DFT results

Calculations on Ge dissolved in MoP (molybdenum phosphide) (space group P-6m2) (chemical-potential range limited by precipitation of the pure elements or by vacancies forming spontaneously, without other compounds as competing phases) with optB86b-vdW on r2SCAN geometries (remark: the same calculation in r2SCAN missed its lab check; this route is in doubt) yield an activation energy for Mo-vacancy-mediated diffusion at equilibrium under Mo-rich conditions, referenced to the most stable site of 9.74 eV and an activation energy for Mo-vacancy-mediated diffusion at equilibrium under P-rich conditions, referenced to the most stable site of 5.62 eV.